Computed values

r2SCAN predicts that pyrite-type OsTe₂ has a quasi-static Q_LSPR (−ε1/ε2) at 532 nm of 0.00, an optical reflectance for 532 nm light of 46 % and a daylight transmittance at a film thickness of 10 nm of 26 %.